First-principles data

## a-SiO$_2$ (1.4 free OH nm⁻²), etch step (*O)3Si(OH) + H2O(g) + H2O(g) → (*O)2Si(OH)2 + *OH + H2O(g) (H2O breaking the Si-O back bond, with a second H2O as the proton's relay), at the silicon atom originally bound to oxygen at 1.62, 1.64, 1.64 and 1.66 Å, with the 1.66 Å bond being cleaved, 1.45 nm² slab model
r2SCAN+rVV10 results
remark: one patch of a glass that a learned potential made; one site of one small amorphous model; the surface is metastable, as it has a lower form
d(Si–O) of the new bond in the product: 1.62 Å
d(O–H) of the new bond in the product: 0.97 Å